Calculated properties

Task: estimate the r²SCAN+rVV10 result for the (010) surface of C8H24F6N7NiP (P-1) (ending in 2 H over H and C3H).
Answer: local magnetic moment of the topmost Ni atoms 1.59 μB